BaAs2O6 [P-31m] by r2SCAN => electron density-of-states effective mass 0.49 mₑ, conduction band effective density of states N_c at 300 K 8.5e+18 cm⁻³, CB1–CB2 separation 1.58 eV, m_h* 4.4 mₑ, effective hole mass for density of states calculations 13 mₑ, effective valence band density of states (300 K) 1.2e+21 cm⁻³
Na2ZnHf2Se6 [C2/m] by r2SCAN+rVV10 => electron density-of-states effective mass 1.5 mₑ, conduction band effective density of states N_c at 300 K 4.8e+19 cm⁻³, CB1–CB2 separation 0.41 eV, m_h* 0.73 mₑ, effective hole mass for density of states calculations 1.8 mₑ, effective valence band density of states (300 K) 6.1e+19 cm⁻³